DFT results

compound & space group & system & method & remark & result \\
\hline
bare Ru(0001) & - & full inhibitor layer of benzotriazole (bound by benzotriazole → C6H5N3*), 1.57 nm² cell, 1.9 molecules per nm² & r²SCAN+rVV10 & - & mean carbon-ruthenium bond length to the surface 2.31 Å; mean nitrogen-ruthenium bond length to the surface 2.07 Å; mean Q_Bader of a molecule's largest adsorbed fragment -1.53 e; dipole moment change per cell with respect to the uninhibited surface (positive end outward = positive) 1.16 e Å \\
otherwise adsorbate-free Si(001)-(2×1) slab containing rebonded SB steps & - & reaction SiH2Cl* → SiHCl* + H* (decomposition of an adsorbed fragment; the group's H moves to a surface Si atom that is two bonds from its site, and its Si atom bonds to a surface Si atom that is bonded to its site) at two neighbouring rebonded atoms at a step's foot (Si-SiH2Cl and Si-Cl), lateral cell area of 4.73 nm² & HSE06-D3(BJ)//r²SCAN+rVV10 & r2SCAN+rVV10 missed its lab check on barriers; a bare dimer is flat rather than buckled in some state; the steps were kept buckled, though a level form with spins is lower in some methods & barrier height 0.79 eV; energy barrier of the reverse step 1.51 eV; ΔE‡_overall, largest rise from any state to a subsequent one 0.79 eV \\
Rh & Fm-3m & free-standing 0.67 nm thick (110) film, 5 atomic layers, with 9.8 Cl atoms/nm² adsorbed in an ordered layer on the top face & PBEsol on rescaled r²SCAN geometries & functionals differ widely on its moments & maximum atomic magnetic moment 0.00 μB \\
a-GaZnO (Ga:Zn = 1:5) & - & Zn atom (neighbours O at 1.85, 1.93 and 1.96 Å; nearest metal Ga at 2.73 Å; 2.16 Å from the defect) at an O vacancy (charge +1; the missing O was bonded to 4 Zn; nearest metals Zn at 1.8 Å, Zn at 2.0 Å, Zn at 2.2 Å, Zn at 2.7 Å and Zn at 3.6 Å) & LAK on r²SCAN geometries & a learned potential made the glass; this form is never the stable one in HSE06 & integrated s spin density within the atom's PAW sphere 0.001 electrons; p-electron spin moment of the atom within its PAW sphere 0.008 electrons; local d spin magnetization in the PAW sphere 0.009 electrons \\
bare GaN(10-10) & - & C atom (in C2H6N; bonded to 3 H and N; one of 2 alike) of the adsorbed product of the step Hf(NMe2)4 → Hf(NMe2)3* + NMe2*, coverage 1.01 per nm² & HSE06 ΔSCF on r²SCAN+rVV10 geometries & not checked against measurements; the product may have lower forms & ΔEB(C 1s) vs. C bonded to 3 H and 1 N in Hf(NMe2)4(g) -0.70 eV \\
SiGe & F-43m & recoiling Si atom, bonded to 4 Ge, 144-atom cell at 0 K, kicked about 3° off [111], 3° from pointing at a bonded neighbour, on a line that passes 0.1 Å from the Ge atom 2.4 Å ahead, one trajectory after a recoil of 15.7 eV & r²SCAN molecular dynamics & - & kinetic energy of the primary knock-on atom at 37.57 fs 4.10 eV; kinetic energy of the primary knock-on atom at 55.49 fs 3.18 eV; kinetic energy of the primary knock-on atom at 84.36 fs 0.86 eV; kinetic energy of the primary knock-on atom at 123.77 fs 0.52 eV; kinetic energy of the primary knock-on atom at 185.4 fs 3.15 eV; kinetic energy of the primary knock-on atom at 278.72 fs 0.28 eV \\
gas-phase dissociative ionization e⁻ + WOF4(NHMe2) → WOF4 + HNMe2⁺ + 2 e⁻ & - & - & ωB97M-V//ωB97X-D3(BJ) & not checked against measurements & minimum energy thermochemically required for the reaction at 0 K 9.44 eV \\
alpha-Al2O3 & R-3c & C on Al's site next to a vacancy of O, charge 0, spin 1/2, about C1 symmetry & PBEsol on HSE06 geometries & this charge is never the stable one & summed spin population Σρ(Al) 0.08 electrons; summed spin population Σρ(C) 0.71 electrons; summed spin population Σρ(O) 0.21 electrons \\
monoclinic HfO2 & P21/c & Mn on Hf's site, charge +2, spin 5/2, about C1 symmetry, nucleus: Mn with 6 O at 1.83 to 2.05 Å, part of the defect and with the most spin & DD-PBE0 on HSE06 geometries & - & ∫(ρ↑ − ρ↓) dV over the atom's Voronoi cell 2.922 electrons \\
aqueous cleavage of the Si-Si bond of SiF-Si at a corner of a ten-atom cage cut from silicon and capped with H, as on a (111) face (a cluster model of silicon) by water & - & extra explicit H2O: 3, medium: pure water, path: associative, not the lowest found & r²SCAN-D4/SMD//B3LYP-D4 & this method missed its lab check; rough, as a constrained structure stands in for a saddle & overall free-energy barrier ΔG‡ (25 °C, largest climb from the reactants or any earlier minimum) 107.4 kJ mol⁻¹ \\
zinc-blende AsGa & - & Ir_i center, spin state with total moment 1 μB for defect charge 0 and 0 μB for defect charge -1 & r2SCAN meta-GGA & other motions may carry the capture; such barriers missed their lab check, and real ones can be far lower & Marcus activation energy for hole capture by the defect in charge state -1 0.41 eV \\
low-cristobalite SiO2 (101) facet terminated by single silanols at 4.9/nm² & - & O atom (in Cl3H2HfO3Si; bonded to H and Si; accepting an H bond from O, donating an H bond to O; one of 2 alike) of the adsorbed product of the step Si-O-H* + HfCl4 → Si-O-HfCl3* + HCl (earlier: SiCl4 binds at O-H and loses Cl as HCl, then H2O replaces the grafted group's Cl with OH, releasing HCl (three times)), adsorption density 0.61 nm⁻² & r²SCAN on r²SCAN+rVV10 geometries & the product may have lower forms & ground-state q_Bader(O) -1.51 e; Bader charge of O with the core hole (hole charge included) -0.87 e; Bader electrons gained by the adsorbate upon core-hole creation (overestimates the charge transfer) 0.13; range of initial-state O 1s core-level shifts among like atoms (max − min) 0.11 eV \\